At the r2SCAN-D4/SMD//B3LYP-D4 level, H3O⁺-assisted hydrolysis of Si(CH3)3–OH (a cluster mimicking low-k organosilica) at the Si–O bond in water (direct reaction in 1 M etchant without forming an adduct, 3 extra explicit solvent waters) (remark: this method missed its lab check; probably too high, as the hydronium must stay beside the bond) shows a Gibbs energy of the reactant complex relative to the separated reactants (25 °C) of 25.9 kJ/mol and a Gibbs energy of the transition state relative to the separated reactants (Si-O forms and Si-O breaks, 25 °C) of 74.0 kJ/mol.
According to ωB97M-V/SMD//B3LYP-D4, the reaction of HF2⁻ with SiF3-C6H5 in water that breaks the Si-C bond (cluster model of an as-made or post-plasma low-k film) (3 added explicit waters, c(etchant) = 1 mol/L, along the associative path) (remark: this method missed its lab check) has a Gibbs energy of the reactant complex relative to the separated reactants (25 °C) of 24.3 kJ/mol, a Gibbs energy of the first intermediate relative to the separated reactants (adduct, 25 °C) of -12.4 kJ/mol, a Gibbs energy of the second transition state relative to the separated reactants (Si-F forms and H transfer, 25 °C) of 11.6 kJ/mol, a Gibbs energy of the second intermediate relative to the separated reactants (adduct, 25 °C) of -0.3 kJ/mol, a Gibbs energy of the third transition state relative to the separated reactants (Si-C breaks and H transfer, 25 °C) of 73.2 kJ/mol and a Gibbs energy of the product complex relative to the separated reactants (25 °C) of -112.5 kJ/mol.
At the ωB97M-V/C-PCM//B3LYP-D4 level, the aqueous Si(OH)2F-OSiH3 + H3PO4 reaction (Si–O cleavage, SiO2 cluster model) (4 added explicit waters, c(etchant) = 1 mol/L, along the associative path) (remark: this method missed its lab check) shows a Gibbs energy of the reactant complex relative to the separated reactants (25 °C) of 16.3 kJ/mol, a Gibbs energy of the first transition state relative to the separated reactants (Si-O forms, 25 °C) of 35.5 kJ/mol, a Gibbs energy of the intermediate relative to the separated reactants (adduct, 25 °C) of 24.6 kJ/mol, a Gibbs energy of the second transition state relative to the separated reactants (Si-O breaks and H transfer, 25 °C) of 72.4 kJ/mol and a Gibbs energy of the product complex relative to the separated reactants (25 °C) of 47.2 kJ/mol.
According to ωB97M-V/SMD//B3LYP-D4, the aqueous cleavage of the Ge-Si bond of Ge(OH)F2-SiH3 (a cluster model of SiGe) by OH⁻ (3 further explicit waters, etchant at 1 mol/L, associative path) (remark: this method missed its lab check) has a Gibbs energy of the reactant complex relative to the separated reactants (25 °C) of -8.4 kJ/mol, a Gibbs energy of the first transition state relative to the separated reactants (Ge-O forms and H transfer, 25 °C) of 11.8 kJ/mol, a Gibbs energy of the intermediate relative to the separated reactants (adduct, 25 °C) of -55.2 kJ/mol, a Gibbs energy of the second transition state relative to the separated reactants (Ge-Si breaks and H transfer, 25 °C) of 96.2 kJ/mol and a Gibbs energy of the product complex relative to the separated reactants (25 °C) of -87.0 kJ/mol.
At the ωB97M-V/SMD//B3LYP-D4 level, the Si(OH)3-Si(OH)3 silicon cluster model with its Si-Si bond oxidized by H2O2 in aqueous solution (extra explicit H2O: 3, etchant: 1 mol/L, reaction type: multistep oxidation) (remark: this method missed its lab check) shows a Gibbs energy of the reactant complex relative to the separated reactants (25 °C) of 14.1 kJ/mol, a Gibbs energy of the intermediate relative to the separated reactants (adduct, 25 °C) of 76.0 kJ/mol, a Gibbs energy of the second transition state relative to the separated reactants (Si-O forms, Si-Si breaks, O-O breaks and 2 H transfers, 25 °C) of 88.0 kJ/mol and a Gibbs energy of the product complex relative to the separated reactants (25 °C) of -586.7 kJ/mol.
According to r2SCAN-D4/SMD//B3LYP-D4, the aqueous Sn(OH)3-OSn(OH)3 + H3PO4 reaction (Sn–O cleavage, SnO2 cluster model) (no extra explicit H2O, [etchant] = 1 M, pathway where the new group coordinates to the metal first) (remark: this method missed its lab check; includes the metal's uptake of water; the metal may hold too few waters; forms with a further bridge, which can be much lower, were left out) has a Gibbs energy of the reactant complex relative to the separated reactants (25 °C) of -18.6 kJ/mol, a Gibbs energy of the first transition state relative to the separated reactants (Sn-O forms and H transfer, 25 °C) of -20.4 kJ/mol, a Gibbs energy of the first intermediate relative to the separated reactants (with the bond whole and a new group other than water on the metal, 25 °C) of -57.3 kJ/mol, a Gibbs energy of the second transition state relative to the separated reactants (Sn-O forms and H transfer, 25 °C) of -13.4 kJ/mol, a Gibbs energy of the second intermediate relative to the separated reactants (with the bond whole and a new group other than water on the metal, 25 °C) of -51.2 kJ/mol and a Gibbs energy of the third transition state relative to the separated reactants (Sn-O breaks, 25 °C) of -36.7 kJ/mol.
At the ωB97M-V/C-PCM//B3LYP-D4 level, the reaction Si(CH2CH2CF3)(CH3)2-OSiH3 + HF2⁻ (aqueous Si–O cleavage, cluster model for silylated oxides or low-k films) (3 added explicit waters, c(etchant) = 1 mol/L, along the associative path) (remark: this method missed its lab check) shows a Gibbs energy of the reactant complex relative to the separated reactants (25 °C) of 41.9 kJ/mol, a Gibbs energy of the first transition state relative to the separated reactants (Si-F forms and 2 H transfers, 25 °C) of 90.1 kJ/mol, a Gibbs energy of the intermediate relative to the separated reactants (adduct, 25 °C) of 83.3 kJ/mol, a Gibbs energy of the second transition state relative to the separated reactants (Si-O breaks and H transfer, 25 °C) of 89.4 kJ/mol and a Gibbs energy of the product complex relative to the separated reactants (25 °C) of 41.1 kJ/mol.
According to r2SCAN-D4/SMD//B3LYP-D4, OH⁻-induced splitting of Si(OH)F2-OSiH3 (SiO2 model cluster) at its Si–O bond under aqueous conditions (6 added explicit waters, c(etchant) = 1 mol/L, along the associative path) (remark: this method missed its lab check) has a Gibbs energy of the reactant complex relative to the separated reactants (25 °C) of -38.4 kJ/mol, a Gibbs energy of the first transition state relative to the separated reactants (Si-O forms, 25 °C) of -2.0 kJ/mol, a Gibbs energy of the first intermediate relative to the separated reactants (adduct, 25 °C) of -5.7 kJ/mol, a Gibbs energy of the second transition state relative to the separated reactants (3 H transfers, 25 °C) of -5.2 kJ/mol, a Gibbs energy of the second intermediate relative to the separated reactants (adduct, 25 °C) of -55.8 kJ/mol and a Gibbs energy of the third transition state relative to the separated reactants (Si-O breaks, 25 °C) of -3.4 kJ/mol.
According to ωB97M-V/C-PCM//B3LYP-D4, the aqueous Sc(OH)F(H2O)-OSc(OH)2(H2O) + H3PO4 reaction (Sc–O cleavage, Sc2O3 cluster model) (3 additional explicit waters, etchant concentration 1 mol/L, via initial coordination of the entering group to the metal) (remark: this method missed its lab check; includes the metal's uptake of water; the metal may hold too few waters; forms with a further bridge, which can be much lower, were left out) has a Gibbs energy of the reactant complex relative to the separated reactants (25 °C) of -127.8 kJ/mol, a Gibbs energy of the first transition state relative to the separated reactants (Sc-O forms, 25 °C) of -132.8 kJ/mol, a Gibbs energy of the first intermediate relative to the separated reactants (with the bond whole and a new group other than water on the metal, 25 °C) of -189.9 kJ/mol, a Gibbs energy of the second transition state relative to the separated reactants (Sc-O forms, 25 °C) of -153.8 kJ/mol, a Gibbs energy of the second intermediate relative to the separated reactants (with the bond whole and a new group other than water on the metal, 25 °C) of -166.8 kJ/mol and a Gibbs energy of the third transition state relative to the separated reactants (Sc-O breaks, 25 °C) of -141.0 kJ/mol.
According to r2SCAN-D4/SMD//B3LYP-D4, Ge–O bond breaking by HF(aq) in the oxide of SiGe modeled as a Ge(OH)3-OSiH3 cluster (2 added explicit waters, c(etchant) = 1 mol/L, along the associative path) (remark: this method missed its lab check) has a Gibbs energy of the reactant complex relative to the separated reactants (25 °C) of 17.2 kJ/mol, a Gibbs energy of the first transition state relative to the separated reactants (Ge-F forms and H transfer, 25 °C) of 24.8 kJ/mol, a Gibbs energy of the first intermediate relative to the separated reactants (adduct, 25 °C) of 15.2 kJ/mol, a Gibbs energy of the second intermediate relative to the separated reactants (adduct, 25 °C) of 13.8 kJ/mol, a Gibbs energy of the third transition state relative to the separated reactants (Ge-O breaks, 25 °C) of 23.3 kJ/mol and a Gibbs energy of the product complex relative to the separated reactants (25 °C) of 16.2 kJ/mol.
According to ωB97M-V/C-PCM//B3LYP-D4, the Ge–H bond of the SiGe model cluster Ge(SiH3)3–H oxidized by aqueous H2O2 in the presence of NH3 (extra explicit H2O: 3, etchant: 1 M and preassociated, oxidation: single-step) (remark: this method missed its lab check) has a Gibbs energy of the reactant complex relative to the separated reactants (25 °C) of 37.0 kJ/mol and a Gibbs energy of the product complex relative to the separated reactants (25 °C) of -313.3 kJ/mol.
At the DLPNO-CCSD(T)/CBS//B3LYP-D4 plus ωB97M-V/SMD solvation level, the splitting of the Si–Si linkage in SiH(SiH3)(OH)-SiH3 (a molecular model of silicon) by the combined action of HF and H3O⁺ in water (associative mechanism, 3 additional explicit waters, preformed etchant complex at 1 mol/L) (remark: this method missed its lab check) shows a Gibbs energy of the reactant complex relative to the separated reactants (25 °C) of 21.6 kJ/mol, a Gibbs energy of the first transition state relative to the separated reactants (Si-F forms and H transfer, 25 °C) of 88.7 kJ/mol, a Gibbs energy of the first intermediate relative to the separated reactants (adduct, 25 °C) of 73.5 kJ/mol, a Gibbs energy of the second intermediate relative to the separated reactants (adduct, 25 °C) of 20.6 kJ/mol, a Gibbs energy of the third transition state relative to the separated reactants (Si-Si breaks and 2 H transfers, 25 °C) of 122.6 kJ/mol and a Gibbs energy of the product complex relative to the separated reactants (25 °C) of -99.0 kJ/mol.